r²SCAN predicts that Y₂Ga₃Ge (Pmm2) has an orbital-resolved DOS at EF for Y 4d (eV⁻¹ per Y atom) of 0.58, an orbital-resolved DOS at EF for Ga 4s (eV⁻¹ per Ga atom) of 0.012, an orbital-resolved DOS at EF for Ga 4p (eV⁻¹ per Ga atom) of 0.13, an orbital-resolved DOS at EF for Ge 4s (eV⁻¹ per Ge atom) of 0.011 and an orbital-resolved DOS at EF for Ge 4p (eV⁻¹ per Ge atom) of 0.099.

r2SCAN+rVV10 predicts that La₆SbAs₂Se₃ (C2/m) has an orbital-resolved DOS at EF for Se 4p (eV⁻¹ per Se atom) of 0.057.

r²SCAN gives Mg₈PdAu₂ (Immm) an orbital-resolved DOS at EF for Pd 4d (eV⁻¹ per Pd atom) of 0.11 and an orbital-resolved DOS at EF for Au 5d (eV⁻¹ per Au atom) of 0.032.

r²SCAN predicts that Sc2N (R-3m) has an orbital-resolved DOS at EF for Sc 3d (eV⁻¹ per Sc atom) of 0.64 and an orbital-resolved DOS at EF for N 2p (eV⁻¹ per N atom) of 0.027.

r²SCAN gives Mn3Sn (Pmmn) an orbital-resolved DOS at EF for Mn 3d (eV⁻¹ per Mn atom) of 0.78, an orbital-resolved DOS at EF for Sn 5s (eV⁻¹ per Sn atom) of 0.011 and an orbital-resolved DOS at EF for Sn 5p (eV⁻¹ per Sn atom) of 0.095.

r²SCAN gives Eu₂Rh₅B₄ (Fmmm) an orbital-resolved DOS at EF for Eu 5d (eV⁻¹ per Eu atom) of 0.14, an orbital-resolved DOS at EF for Eu 4f (eV⁻¹ per Eu atom) of 1.50, an orbital-resolved DOS at EF for Rh 4d (eV⁻¹ per Rh atom) of 0.21 and an orbital-resolved DOS at EF for B 2p (eV⁻¹ per B atom) of 0.13.

r²SCAN gives Ba3InAlSi2 (Imm2) an orbital-resolved DOS at EF for Ba 5d (eV⁻¹ per Ba atom) of 0.55, an orbital-resolved DOS at EF for In 5s (eV⁻¹ per In atom) of 0.033, an orbital-resolved DOS at EF for In 5p (eV⁻¹ per In atom) of 0.27, an orbital-resolved DOS at EF for Al 3p (eV⁻¹ per Al atom) of 0.26 and an orbital-resolved DOS at EF for Si 3p (eV⁻¹ per Si atom) of 0.17.

r²SCAN predicts that Sr₂PtCmO₆ (P2₁/c) has an orbital-resolved DOS at EF for Sr 4d (eV⁻¹ per Sr atom) of 0.063, an orbital-resolved DOS at EF for Pt 5d (eV⁻¹ per Pt atom) of 1.55, a Cm 6d PDOS at EF (states/eV/Cm atom) of 0.030, a Cm 5f PDOS at EF (states/eV/Cm atom) of 1.79 and an orbital-resolved DOS at EF for O 2p (eV⁻¹ per O atom) of 0.54.

r²SCAN predicts that Li₃AuHg₂In₃ (P6̄2m) has an orbital-resolved DOS at EF for Au 5d (eV⁻¹ per Au atom) of 0.094, an orbital-resolved DOS at EF for Hg 5d (eV⁻¹ per Hg atom) of 0.020, an orbital-resolved DOS at EF for In 5s (eV⁻¹ per In atom) of 0.084 and an orbital-resolved DOS at EF for In 5p (eV⁻¹ per In atom) of 0.64.

r²SCAN predicts that NiRhPt2 (P4/mmm) has an orbital-resolved DOS at EF for Ni 3d (eV⁻¹ per Ni atom) of 1.50, an orbital-resolved DOS at EF for Rh 4d (eV⁻¹ per Rh atom) of 1.32 and an orbital-resolved DOS at EF for Pt 5d (eV⁻¹ per Pt atom) of 0.88.

r²SCAN predicts that Ti₁₂CoIn₃ (P4/mmm) has an orbital-resolved DOS at EF for Ti 3d (eV⁻¹ per Ti atom) of 0.82, an orbital-resolved DOS at EF for Co 3d (eV⁻¹ per Co atom) of 0.27, an orbital-resolved DOS at EF for In 5s (eV⁻¹ per In atom) of 0.015 and an orbital-resolved DOS at EF for In 5p (eV⁻¹ per In atom) of 0.16.

r²SCAN gives TiFePd₂ (P4/mmm) an orbital-resolved DOS at EF for Ti 3d (eV⁻¹ per Ti atom) of 0.74, an orbital-resolved DOS at EF for Fe 3d (eV⁻¹ per Fe atom) of 0.64 and an orbital-resolved DOS at EF for Pd 4d (eV⁻¹ per Pd atom) of 0.19.

r²SCAN gives CaAu₂Sb (Pmmm) an orbital-resolved DOS at EF for Ca 3d (eV⁻¹ per Ca atom) of 0.15, an orbital-resolved DOS at EF for Au 5d (eV⁻¹ per Au atom) of 0.047, an orbital-resolved DOS at EF for Sb 5s (eV⁻¹ per Sb atom) of 0.028 and an orbital-resolved DOS at EF for Sb 5p (eV⁻¹ per Sb atom) of 0.35.

r²SCAN predicts that SmCuGa₃ (I4mm) has an orbital-resolved DOS at EF for Sm 5d (eV⁻¹ per Sm atom) of 0.47, an orbital-resolved DOS at EF for Cu 3d (eV⁻¹ per Cu atom) of 0.068, an orbital-resolved DOS at EF for Ga 4s (eV⁻¹ per Ga atom) of 0.027 and an orbital-resolved DOS at EF for Ga 4p (eV⁻¹ per Ga atom) of 0.18.

r²SCAN gives Ti2TaPd9 (P4/mmm) an orbital-resolved DOS at EF for Ti 3d (eV⁻¹ per Ti atom) of 2.14, an orbital-resolved DOS at EF for Ta 5d (eV⁻¹ per Ta atom) of 1.18 and an orbital-resolved DOS at EF for Pd 4d (eV⁻¹ per Pd atom) of 0.16.

r2SCAN+rVV10 predicts that V2CTe2 (P-3m1) has an orbital-resolved DOS at EF for V 3d (eV⁻¹ per V atom) of 0.76, an orbital-resolved DOS at EF for C 2p (eV⁻¹ per C atom) of 0.037, an orbital-resolved DOS at EF for Te 5s (eV⁻¹ per Te atom) of 0.007 and an orbital-resolved DOS at EF for Te 5p (eV⁻¹ per Te atom) of 0.20.

r²SCAN predicts that NiPd4In5 (P4/mmm) has an orbital-resolved DOS at EF for Ni 3d (eV⁻¹ per Ni atom) of 0.55, an orbital-resolved DOS at EF for Pd 4d (eV⁻¹ per Pd atom) of 0.19, an orbital-resolved DOS at EF for In 5s (eV⁻¹ per In atom) of 0.070 and an orbital-resolved DOS at EF for In 5p (eV⁻¹ per In atom) of 0.28.

r²SCAN predicts that Ti₅Fe₃ (P4/mmm) has an orbital-resolved DOS at EF for Ti 3d (eV⁻¹ per Ti atom) of 0.71 and an orbital-resolved DOS at EF for Fe 3d (eV⁻¹ per Fe atom) of 0.39.

r²SCAN predicts that TaVNi (Amm2) has an orbital-resolved DOS at EF for Ta 5d (eV⁻¹ per Ta atom) of 0.83, an orbital-resolved DOS at EF for V 3d (eV⁻¹ per V atom) of 0.94 and an orbital-resolved DOS at EF for Ni 3d (eV⁻¹ per Ni atom) of 0.60.

r²SCAN predicts that YbCuAl₂ (R3̄m) has an orbital-resolved DOS at EF for Yb 5d (eV⁻¹ per Yb atom) of 0.59, an orbital-resolved DOS at EF for Yb 4f (eV⁻¹ per Yb atom) of 1.10, an orbital-resolved DOS at EF for Cu 3d (eV⁻¹ per Cu atom) of 0.11 and an orbital-resolved DOS at EF for Al 3p (eV⁻¹ per Al atom) of 0.31.

r2SCAN+rVV10 gives Sr₂GeSbAs (P2₁/m) an orbital-resolved DOS at EF for As 4p (eV⁻¹ per As atom) of 0.11.

r²SCAN predicts that NpPt₅Si (P4/mmm) has an orbital-resolved DOS at EF for Np 6d (eV⁻¹ per Np atom) of 0.091, an orbital-resolved DOS at EF for Np 5f (eV⁻¹ per Np atom) of 1.70, an orbital-resolved DOS at EF for Pt 5d (eV⁻¹ per Pt atom) of 0.12 and an orbital-resolved DOS at EF for Si 3p (eV⁻¹ per Si atom) of 0.12.

r2SCAN+rVV10 gives LiBaUTe₃ (Cmcm) an orbital-resolved DOS at EF for Ba 5d (eV⁻¹ per Ba atom) of 0.006, an orbital-resolved DOS at EF for U 6d (eV⁻¹ per U atom) of 0.008, an orbital-resolved DOS at EF for U 5f (eV⁻¹ per U atom) of 0.20, an orbital-resolved DOS at EF for Te 5s (eV⁻¹ per Te atom) of 0.00 and an orbital-resolved DOS at EF for Te 5p (eV⁻¹ per Te atom) of 0.004.

r2SCAN+rVV10 gives In₂BiAs (I4̄2d) an orbital-resolved DOS at EF for In 5s (eV⁻¹ per In atom) of 0.00, an orbital-resolved DOS at EF for In 5p (eV⁻¹ per In atom) of 0.001, an orbital-resolved DOS at EF for Bi 6s (eV⁻¹ per Bi atom) of 0.00, an orbital-resolved DOS at EF for Bi 6p (eV⁻¹ per Bi atom) of 0.008, an orbital-resolved DOS at EF for As 4s (eV⁻¹ per As atom) of 0.00 and an orbital-resolved DOS at EF for As 4p (eV⁻¹ per As atom) of 0.006.